We ran HSE on Hf5TaAg2 [P-4m2] (remark: doubtful: it includes the strain energy of another functional's geometry) and found that its mixing enthalpy with respect to Pm-3n Ta3Ag and Pm-3n Hf3Ag is -0.139 meV/atom.